MnSr₃Ge₄As₂ [#164] by r2SCAN → maximum local magnetic moment 3.96 Bohr magnetons, magnetization 0.00 T, absolute value of the spin polarization at EF 0.00 %, magnetic energy difference ΔE = E_other − EFM (lowest-energy other order) -303 meV per magnetic atom
Mn₂LaCa₃Ge₂O₁₂ [#2] by r2SCAN → maximum local magnetic moment 3.24 Bohr magnetons, magnetization 0.38 T, absolute value of the spin polarization at EF 100 %, magnetic energy difference ΔE = E_other − EFM (lowest-energy other order) 5 meV per magnetic atom